DFT results

formula; symmetry; method; density of electronic states g(E) within roughly 0.4 eV on either side of the Fermi level [states/eV per atom]; spin polarisation near the Fermi level [%]; largest single-site spin moment (m_max) [μB]; ΔE_mix vs. I4/mmm CoPt4Ni4 and I4/mmm CoPd4Ni4 [meV atom⁻¹]
CoPd3PtNi4; Fmm2; DFT (PBEsol); 1.359; -62.08; 2.020; -4.534